First-principles data

Bi4V2O11 in P1
functional: r2SCAN+rVV10
electron density of states mass: 8.7 m_e
effective density of conduction states at 300 K: 6.5e+20 per cm³
distance to the next conduction band: 0.03 eV
hole mass: 5.1 m_e
hole density of states mass: 4.9 m_e
effective density of valence states at 300 K: 2.7e+20 per cm³

CaPd6Bi2 in P-3m1
functional: r2SCAN meta-GGA
mean Bader charge (Ca): 1.39 e
mean Bader charge (Pd): -0.33 e
mean Bader charge (Bi): 0.30 e